Compound  Theory  Theoretical VBM–CBM gap [eV]  measured
ilmenite MgO3Sn  HSE06@PBE  4.1  MgO3Sn (phase not stated): optical gap = 3.38 eV (film, direct allowed, spray-deposited from 1:1 Mg:Sn solution, annealed at 500 C, Tauc plot)